| Formula | Space group | Theory | Volume [Å³/atom] |
|---|---|---|---|
| Al2C3Th2 | Pnnm | DFT (r2SCAN) | 15.8 |
| Ge2O6Sn | C2/c | DFT (r2SCAN) | 13.3 |